First-principles data

Q: What does r2SCAN meta-GGA give for In4AuBa2Ge3 (No. 115)?
A: The electric field gradient (EFG) V_zz at gold nuclei is -15.8 ×10²¹ V/m² and the quadrupole asymmetry parameter for gold is 0.00.

Q: What does r²SCAN with spin–orbit coupling give for Zr2FeAg (P4/mmm)?
A: The MAE density is -0.098 MJ/m³ and the magnetic anisotropy energy (MAE) is -0.045 meV per magnetic atom.

Q: What does r2SCAN meta-GGA give for V4SnO12 (No. 5) (temperature: 300 K)?
A: The κ_L is 1.5 W/(m·K), the lattice thermal conductivity κ_pure of isotopically pure material is 1.6 W/(m·K), the κ_L at 100 nm grain size is 1.4 W/(m·K), the phonon thermal diffusivity is 0.77 mm²/s and the anharmonic phonon line width in % of frequency (heat-capacity-weighted average) is 2.9.

Task: estimate the r²SCAN+rVV10 shifted to the HSE06 gap result for BaAsSe2 (No. 5).
Answer: direct optical absorption coefficient α at λ = 589 nm 3.1 per μm

Task: estimate the r²SCAN+rVV10 result for the 1T-TaSe2–1L WSe2 interface.
Answer: vacuum level change (sheet-covered minus bare surface) -0.160 eV

Task: estimate the r²SCAN+rVV10 result for K3O (No. 148).
Answer: calculated VBM–CBM gap 0.15 eV

Q: What does r2SCAN meta-GGA give for Au-197 Moessbauer spectrometry of GaAuNi (No. 63)?
A: The ΔE_Q(Au) is 1.51 mm/s, the electric field gradient (EFG) V_zz at gold nuclei is 14.1 ×10²¹ V/m² and the quadrupole asymmetry parameter for gold is 0.23.

Q: What does r2SCAN meta-GGA give for IrLaSi2 (No. 166)?
A: The magnitude of the Ir quadrupole coupling constant is 424 MHz and the position of the highest-frequency peak in the iridium NQR spectrum is 212 MHz.